At the rev-vdW-DF2 level, the MoSi2(110) surface step CH3NCH2(a) → CH2NCH2(a) + H(a) (tetragonal phase, Mo/Si-terminated) (remark: not checked against measurements) shows a reaction energy at infinite separation of the adsorbed species of 0.48 eV.